Calculated properties

According to ωB97M-V/SMD//B3LYP-D4, F⁻ attack on a Si(OSiH3)(OH)F-OSiH3 cluster representing SiO2 with Si–O bond rupture in aqueous medium (3 additional explicit H₂O, etchant at 1 mol L⁻¹, associative reaction path) (remark: this method missed its lab check) has an electronic energy of the reactant complex relative to the separated reactants of -56.5 kJ/mol, an electronic energy of the first transition state relative to the separated reactants (Si-F forms) of -57.1 kJ/mol, an electronic energy of the intermediate relative to the separated reactants (adduct) of -78.7 kJ/mol, an electronic energy of the second transition state relative to the separated reactants (Si-O breaks) of -9.2 kJ/mol and an electronic energy of the product complex relative to the separated reactants of -73.3 kJ/mol.
According to HSE06-D3//r²SCAN+rVV10, atomic Cl adsorbed on AlN(0001), with three F for every four top Al atoms (coverage of 1.00 × 10¹⁴ cm⁻²) (remark: not checked against measurements; the slab has an unscreened polarization field; a bond of the surface opens) has an adsorption energy (negative if bound) of -1.47 eV and an adsorption energy (against half a free Cl2 molecule) of -0.15 eV.
At the PBEsol ΔSCF on r²SCAN+rVV10 geometries level, an O atom (bonded to Ru) of intact adsorbed RuO4 on Ru(0001), with a quarter layer of O in hcp hollows (2×2) (coverage 0.99 per nm²) (remark: not checked against measurements; partly dissociated, with a bond stretched by over 18%; at best metastable, as a reacted form is lower) shows a core-level O 1s binding-energy shift (relative to O bonded to Ru in gaseous RuO4, after adding the adsorbate-free surface's work function) of -4.23 eV.
According to RPBE on rescaled r²SCAN geometries, an excess oxygen atom in a-Ru72B28 (in one cell, at the most stable site, with nearby atoms B 1.40, B 1.44, Ru 2.03 Å away, without zero-point energy) (remark: not checked against measurements; a learned potential made the glass) has a solution energy at the most stable site (per atom, from triplet O2 gas) of -0.41 eV.
According to ωB97M-V//ωB97X-D3(BJ), the gas-phase dissociative electron attachment e⁻ + SMe → H2CS + H⁻ (parent molecule: methanethiyl radical) (remark: not checked against measurements) has a thermochemical threshold energy at 0 K of 1.47 eV.
According to B3LYP-D4/C-PCM, the third TS in the Ge-Si bond-breaking reaction between HF2⁻(aq) and the SiGe model cluster Ge(SiH3)(OH)2-SiH3 (3 further explicit waters, etchant at 1 mol/L, associative path; at this point: H transfer) has a Ge-Si distance (bond to the leaving group) of 4.048 Å and a magnitude of the imaginary frequency of 1027 cm-1.
At the B2GP-PLYP-D3(BJ)//ωB97X-D3(BJ) level, the reaction Mn(OH)2(g) + e⁻ → Mn(OH)⁺(g) + OH(g) + 2e⁻ (remark: not checked against measurements) shows a thermochemical threshold energy at 0 K of 11.81 eV.
According to ωB97M-V//ωB97X-D3(BJ), the gas-phase ion-pair formation e⁻ + Hf(vinyl)Cl3 → HfCl3⁺ + C2H3⁻ + e⁻ (remark: not checked against measurements) has a thermochemical threshold energy at 0 K of 10.83 eV.